DFT results

crystal & symmetry & case & functional & remark & A_iso(¹³C) [MHz] & dipolar ¹³C hyperfine coupling constant T (A∥ = a_iso + 2T) [MHz] \\
\hline
4H-SiC & P63mc & Be dopant on a Si site adjacent to a N dopant on a C site (Be_Si–N_C), 4H polytype, charge 0, spin 1/2, on the hexagonal site of C and the hexagonal site of Si, about Cs symmetry, nucleus: C with 1 Be at 1.81 Å and 3 Si at 1.85 to 1.87 Å, 3.17 Å from the atom with the most spin, mean of 2 alike & r2SCAN on HSE06 geometries & in a test radical the isotropic part was over 25% off the all-electron value & 18.1 & 7.11 \\
C & Fd-3m & substitutional B adjacent to substitutional O (B_C–O_C), charge 0, spin 1/2, about Cs symmetry, nucleus: C with 4 C at 1.53 to 1.55 Å, 2.33 Å from the atom with the most spin & r2SCAN on HSE06 geometries & in a test radical the isotropic part was over 25% off the all-electron value & 41.3 & 4.38 \\